Calculated properties

Q: What does DFT-HSE06 give for NiVO4 [C2/m, monoclinic]?
A: The atomic volume is 11.1 A^3/atom.

Task: estimate the DFT-r2SCAN result for ZrInSn [I41/amd, tetragonal].
Answer: total magnetic moment per atom 0.00 μB per atom

Task: estimate the DFT-r2SCAN result for ScCuAl [Amm2].
Answer: heat of formation -0.45 eV atom⁻¹

Task: estimate the the RPA on the spins' coupling (on r2SCAN+U's orbitals) result for Co9FeO20 [P-1, triclinic].
Answer: RPA ferromagnetic stabilization energy -71 meV per magnetic atom

Task: estimate the DFT-r2SCAN result for a (010)-oriented surface of CuAlTeS [Cc, monoclinic].
Answer: E_surf 0.41 J m-2

Q: What does diffusion Monte Carlo on cohesion (with LDA's fixed nodes) give for Sr3TeO4Br2 [Amm2, orthorhombic]?
A: The atomisation energy per atom calculated with diffusion QMC is 4.54 eV atom⁻¹.

Q: What does DFT-r2SCAN give for a (100)-oriented surface of indium oxyfluoride [Fddd, orthorhombic]?
A: The E_surf is 1.14 J m-2.

Task: estimate the DFT-HSE06 result for Li2HgCl4 [I-42m, tetragonal].
Answer: calculated min. direct gap 4.26 eV

In the lab, CaAl2O4 (phase not stated) shows a density of 2.981 g/cm³ (298 K, monoclinic).
Task: estimate the DFT-r2SCAN result for CaAl2O4 [P63].
Answer: density 2.94 g cm⁻³, signed distance to the hull of all other phases (positive above) 20 meV atom⁻¹ and cohesion energy 6.25 eV atom⁻¹

Q: What does DFT-r2SCAN give for Th3OsC3 [P4/mmm]?
A: The atomic volume is 18.8 A^3/atom.

Task: estimate the derived from the RPA on a second structure type (on r2SCAN's orbitals) result for CsCdAs [P4/nmm, tetragonal].
Answer: abs(E_RPA − E_RPA(half-Heusler)) 534 meV atom⁻¹

Q: What does AFQMC on cohesion (with the RPA's size correction) give for LiBeBO3 [P-1]?
A: The AFQMC atomization energy per atom is 5.982 eV atom⁻¹ and the ratio of the correlation contribution to the total cohesive energy is 26 %.

Q: What does vdW-DF-cx give for Al2Sb2Te5 [P-3m1]?
A: The heat of formation is -0.18 eV atom⁻¹.

Q: What does DFT-r2SCAN give for C4H4N8 [P21/c, monoclinic]?
A: The optical dielectric constant calculated with r2SCAN is 2.83.

Q: What does DFT-r2SCAN give for the (110) surface of Sc3Al5O12 [Ia-3d]?
A: The E_surf is 2.19 J m-2.

Q: What does DFT-HSE06 give for Ag3SbS4 [I-42m, tetragonal]?
A: The Young's modulus is 37.2 GPa, the shear modulus is 14 GPa and the incompressibility is 48 GPa.